Computed values

- InAl5Sb6 (P3m1), neutral Al vacancy (site 1 of 5), 48-atom cell: r2SCAN+rVV10 (remark: doubtful) net spin moment of the cell 0.999 μB
- NaAgMnTe2 (P3m1): GGA-PBEsol net spin moment of the cell 30 μB, largest spin moment on one atom 4.311 μB
- Rb3K2AgSb2 (R-3m), neutral antimony vacancy (VSb), supercell of 32 atoms: GGA-PBEsol (remark: doubtful) net spin moment of the cell 0.500 μB, largest spin moment on one atom 0.012 μB
- ZnV2O4 (R3m), neutral zinc vacancy (Vac_Zn) (4-fold site), supercell of 28 atoms: r2SCAN meta-GGA net spin moment of the cell 14 μB, largest spin moment on one atom 1.614 μB